Computed values

the gas-phase protolysis GeH3OCH3 + CH3OH → GeH2(OCH3)2 + H2 by transition-state theory with Eckart tunneling on r2SCAN-D4//ωB97X-D3(BJ) (remark: the same calculation in ωB97M-V missed its lab check on rates) → log10 of the rate constant in cm³ molecule⁻¹ s⁻¹ (100 °C, high-pressure limit) -31.5, log10 of the rate constant in cm³ molecule⁻¹ s⁻¹ (200 °C, high-pressure limit) -28.0, log10 of the rate constant in cm³ molecule⁻¹ s⁻¹ (300 °C, high-pressure limit) -25.6, log10 of the rate constant in cm³ molecule⁻¹ s⁻¹ (400 °C, high-pressure limit) -23.9